DFT results

compound & symmetry & functional & result \\
\hline
Ni3 Ru1 Sc2 & R-3m & r2SCAN & heat of formation -0.45 eV/atom \\
Eu1 Li1 O4 Ti1 & Pbcm & r2SCAN & average atomic basin volume of lithium from Bader analysis 3.1 Å^3; average atomic basin volume of europium from Bader analysis 14.8 Å^3; average atomic basin volume of titanium from Bader analysis 7.0 Å^3; average atomic basin volume of oxygen from Bader analysis 14.2 Å^3 \\
H6 Li3 Tc1 & Pnnm & r2SCAN & 4d-projected electron count per Tc site in the occupied bands 6.5; normalized first moment of the occupied Tc 4d projected density of states about EF -2.65 eV; 1s-projected electron count per H site in the occupied bands 1.3; normalized first moment of the occupied H 1s projected density of states about EF -5.08 eV \\
Ca3 O8 Ta2 & I41/a & r2SCAN shifted to the HSE06 gap & absorption threshold for vertical transitions at α = 1 μm⁻¹ 5.94 eV; calculated optical absorption onset relative to Eg 0.08 eV; absorption threshold for vertical transitions at α = 10 μm⁻¹ 6.21 eV; optical absorption coefficient for vertical transitions at a wavelength of 589 nm 0.00 per μm; photovoltaic efficiency limit of a 0.5 μm film from direct optical transitions 0.0 % \\
Rb2KCdF6 & P21/c & HSE06 & calculated VBM–CBM gap 0.43 eV \\
Cs4 O5 Ru1 & C2 & r2SCAN & paramagnetic Curie temperature θp -11 K \\
Mg1 Pd1 Sc1 & Cmcm & r2SCAN & bulk modulus 88 GPa \\
Br6 Ce1 Mg1 Rb1 & P-31c & r2SCAN+U shifted to the HSE06 gap & refractive index extrapolated to infinite wavelength 1.61; optical dielectric constant 2.61; refractive index at 589 nm 1.63; long-wavelength birefringence 0.023; refractive-index anisotropy at 589 nm 0.025; Abbe number 50 \\